First-principles data

Compound & Symmetry & Case & Functional & Ideal tensile strength along c [GPa] & Tensile strain at the peak stress [%] \\
\hline
W2Os4GaSb & P4/mmm & along: 0 0 1 & r2SCAN & 36.3 & 40 \\